DFT results

[DFT-LDA] BaZrO3 (perovskite), monodomain C2/m phase under 0% (110) epitaxial strain, pseudocubic axes chosen so that a ≤ b, 0 K, lattice vectors fixed (remark: not checked against measurements; its symmetry isn't settled): avg. static dielectric constant κ = 49.9, static out-of-plane permittivity = 49.2, static dielectric tensor component ε_aa = 49.8, static relative permittivity along the b axis = 46.7, ε_c(0) = 53.3
[r²SCAN] m-Hf0.5Zr0.5O2 (P21/c), epitaxially strained to the (101) plane of the polar phase at -1% biaxial strain, in its own lowest-energy orientation, single Hf16Zr16O64 SQS (remark: not checked against measurements; the monoclinic phase is strongly distorted): ⟨ε^S⟩, static relative permittivity = 46.9, static permittivity normal to the film (at fixed strain, with its long axis at about 45° to the film's normal, its twofold axis in the film's plane and the normal within its acute angle) = 31.6, average ion-clamped dielectric constant ε_∞ = 4.67, lowest principal low-frequency permittivity at constant strain, electronic plus ionic = 17.0, intermediate principal clamped static permittivity ε^S = 28.4, greatest principal value of the static relative permittivity tensor at zero strain change = 95.3
[GGA-PBEsol] tetragonal (P42/nmc) Hf0.5Zr0.5O2 with Ga on 6.25% of the cation sites, Sc on 6.25% of the cation sites and compensating vacancies on 3.12% of the O sites, stress-free, one quasi-random Hf14Zr14Ga2Sc2O62 cell (remark: the same calculation in r2SCAN+rVV10 missed its lab check): ⟨ε^S⟩, static relative permittivity = 32.4, lowest principal low-frequency permittivity at constant strain, electronic plus ionic = 27.9, intermediate principal clamped static permittivity ε^S = 32.9, greatest principal value of the static relative permittivity tensor at zero strain change = 36.5
[r2SCAN+rVV10 with PBEsol's Born charges and ε∞] rutile TiO2 with 1 V for Ti and 1 N for O in 8 formula units, lowest arrangement found, stress-free, space group Cm, the ideal rutile cell's axes a ≤ b, single domain at 0 K and fixed strain (remark: this method missed its lab check; the cell is polar, so this may be a frozen ferroelectric's response; undoped rutile TiO2 comes out much too soft): avg. static dielectric constant κ = 139, static dielectric tensor component ε_aa = 110, static relative permittivity along the b axis = 110, ε_c(0) = 198